Computed values

Within HSE03, Pb incorporated on the Fe sublattice (4-fold site) in magnetite (Fe₃O₄) (4.17% Pb doping) is found to have a net spin moment of the cell of 108 μB and a largest spin moment on one atom of 4.002 μB. Within r2SCAN+rVV10, a neutral S monovacancy in MoSTe in P6̄m2, #187 (54-atom supercell) (remark: doubtful: the moment doesn't fit the electron count, so bands are partly filled on this k-mesh) is found to have a net spin moment of the cell of 3.507 μB and a largest spin moment on one atom of 0.793 μB.